- lead carbonate (#155): RS-DDH computed band gap Eg 5.3 eV; vs experiment: PbCO3 (Pnma): band gap 4.4 eV